Computed values

crystal, space group, method, remark, ΔE_f [eV atom⁻¹]
trigonal AlGa2AsSb2, P3m1, DFT (r2SCAN), doubtful: it includes the strain energy of another functional's geometry, -0.3